Computed values

With BEEF-vdW on rev-vdW-DF2 geometries, we obtain for an ordered monolayer of the phosphonic acid C11H25O4P (R-PO(OH)2 → RPO3H* + H*, R = 11-hydroxyundecyl, H* on a surface anion) on bare (001) surface of the monoclinic polymorph of HfO2 (coverage 3.79 molecules nm⁻², 1 per surface cell) (remark: not checked against measurements; includes a rearrangement of the surface) a reaction energy per molecule relative to the uncoated surface and gas-phase molecules (negative = favorable) of -3.33 eV. With BEEF-vdW on rev-vdW-DF2 geometries, we obtain for an ordered monolayer of the phosphonic acid C6H7O3P (R-PO(OH)2 → RPO3H* + H*, R = phenyl, H* on a surface anion) on bare (-111) surface of the monoclinic polymorph of ZrO2 (coverage 2.25 molecules nm⁻², 1 per surface cell) (remark: not checked against measurements; protons moved, so the layer isn't quite the equation's product) a reaction energy per molecule relative to the uncoated surface and gas-phase molecules (negative = favorable) of -2.96 eV.